Computed values

Calculations on Sc2InGa3N6 (P31m, no. 157) with DFT (PBEsol) yield an electron effective mass of 0.22 m_e.

With MACE-MPA-0 (machine-learned potential), we obtain for AlWMoNi (F-43m, no. 216) a shear modulus (Hill average) of 39.34 GPa, a Young's modulus (Hill average) of 110.8 GPa, an elastic constant C11 of 229.4 GPa, an elastic constant C12 of 185.2 GPa, an elastic constant C44 of 57.88 GPa and a Poisson's ratio (Hill average) of 0.408.

Calculations on Pb4Ge5C (R3m) with PET-MAD-S 1.6 (machine-learned potential) yield a formation energy of 0.59 eV/atom.

With revPBE, we obtain for TaNbCN (P3m1, no. 156) (-2.4% (10-10) biaxial strain) a density of states within about 0.2 eV of the Fermi level of 0.625 states/eV per atom, a mean Fermi velocity of 3.878 10⁵ m/s, an energy relative to the unstrained cell of 9.980 meV/atom and a mean in-plane stress, positive in tension of -4.361 GPa.

With rev-vdW-DF2, we obtain for CuGeSb2Se5 (P3m1, no. 156) a density of 6.112 g/cm³, a mean distance to the nearest neighbour of 2.740 Å, a lattice constant a of 3.949 Å, a lattice constant c of 15.58 Å and a mean distance from the Se site to its first shell of neighbours of 2.800 Å.

With DFT (PBEsol), we obtain for ordered Sn0.25Ge0.75Te (Cm, no. 8) (-0.5% (001) biaxial strain) an energy relative to the unstrained cell of 0.331 meV/atom and a mean in-plane stress, positive in tension of -0.344 GPa.

With DFT (PBE), we obtain for pyrite-type RuO2 a density of states within about 0.4 eV of the Fermi level of 0.467 states/eV per atom.

Calculations on WS2 (P63/mmc, no. 194) (+2.4% (0001) biaxial strain) with DFT (PBE) yield an electron effective mass of 0.42 m_e.

Calculations on HgZn3Se2Te2 (Pmm2) with Stillinger-Weber (force field) yield a shear modulus (Hill average) of 25.24 GPa, a Young's modulus (Hill average) of 66.93 GPa, a Poisson's ratio (Hill average) of 0.326, a longitudinal speed of sound in a polycrystal of 3.946 km/s, a transverse speed of sound in a polycrystal of 2.005 km/s and an elastic Debye temperature of 223.6 K.

Calculations on ordered Hf0.5Zr0.5H2 (Fd-3m, no. 227) with TPSS yield a calculated band gap of 0.00 eV.

With DFT (PBEsol), we obtain for WC-type NbN (P-6m2) (+2% uniaxial strain along [0001], other dimensions held) a density of states within about 0.2 eV of the Fermi level of 0.106 states/eV per atom, an energy relative to the unstrained cell of 9.830 meV/atom and a uniaxial stress, positive in tension of 15.29 GPa.

With DFT (PBE), we obtain for Nb2AlC MAX phase a volume of 14.6 Å³/atom.

With mBJ, we obtain for Ag2TaNbO6 (P4/m, no. 83) a calculated smallest direct gap of 1.360 eV.

Calculations on CdZnSiTe4 (Aem2, no. 39) with PET-OMat-S (machine-learned potential) yield a volume of 33.6 Å³/atom.

Calculations on TiTa (Cmmm, no. 65) ([100] axis strained by +2.4%, remaining dimensions unchanged) with DFT (PBE) yield a lowest optical phonon at the zone centre (negative if imaginary) of -46.54 cm⁻¹.

Calculations on a sheet of WMoSe4 (+3% biaxial strain in its plane) with DFT (PBEsol) yield an electron effective mass of 0.37 m_e.

Calculations on Cd3ZnS4 (P-43m) (+4.5% shear strain between [001] and [110]) with DFT (PBEsol) yield a lowest optical phonon at the zone centre (negative if imaginary) of 53.11 cm⁻¹.

With DFT (PBEsol), we obtain for Ruddlesden–Popper Li2SrNb2O7 (I4/mmm, no. 139) a formation energy of -2.79 eV/atom.

With r2SCAN meta-GGA, we obtain for TaVMoSi6 (P2, no. 3) a density of states within about 0.2 eV of the Fermi level of 0.370 states/eV per atom.

Calculations on Cd2NF (R-3m, no. 166) (under uniaxial strain of +0.5% in the [0001] direction) with WC yield a density of states within about 0.2 eV of the Fermi level of 0.166 states/eV per atom and a mean Fermi velocity of 2.334 10⁵ m/s.

With MACE-MPA-0 (machine-learned potential), we obtain for Cu2S (Pn-3m, no. 224) (-1.5% (001) biaxial strain) an energy relative to the unstrained cell of 0.217 meV/atom and a mean in-plane stress, positive in tension of -0.100 GPa.

Calculations on MgCrO4 (Cmcm, no. 63) with r2SCAN0 yield a calculated smallest direct gap of 4.762 eV.

Calculations on Mg5ZnO6 (C2/m, no. 12) (+1% (001) biaxial strain) with SevenNet-0 (machine-learned potential) yield a volume of 9.9 Å³/atom.

With DFT (PBE), we obtain for SnSi2Ge3 (P3m1, no. 156) (remark: doubtful) a density of states within about 0.2 eV of the Fermi level of 0.047 states/eV per atom.

With r2SCAN+D3(BJ)-ATM, we obtain for K2Sb2Al2O7 (P-3m1, no. 164) (+3.6% [1-100]/[0001] shear strain) (remark: without LO-TO splitting) a highest zone-center phonon of 1012 cm-1.

Calculations on KVSe2 (R3m, no. 160) with DFT (PBEsol) yield a formation energy of -0.87 eV/atom.

Calculations on ScB3N4 (Imm2, no. 44) (lattice parameters set to AlB3N4 values) with rev-vdW-DF2 yield a density of states within about 0.2 eV of the Fermi level of 0.194 states/eV per atom.

With DFT (PBE), we obtain for wurtzite InP a formation energy of -0.25 eV/atom. In experiments on InP (F-43m), the formation enthalpy is -88.7 kJ/mol (298 K).

With DFT (PBEsol), we obtain for Cu3AgCl4 (P-43m, no. 215) an electron effective mass of 0.19 m_e.

With DFT-LDA, we obtain for Ge2As2STe4 (Cm, no. 8) a formation energy of -0.04 eV/atom.

With DFT (PBE), we obtain for K2BaSi4 (Ima2, no. 46) (under uniaxial strain of +2.4% in the [010] direction) a longest distance from Si to its first shell of neighbours of 2.471 Å and a mean transverse strain of -0.807 %.

With r2SCAN+SOC, we obtain for Al4ZrC4 (P-3m1, no. 164) a density of states within about 0.4 eV of the Fermi level of 0.103 states/eV per atom.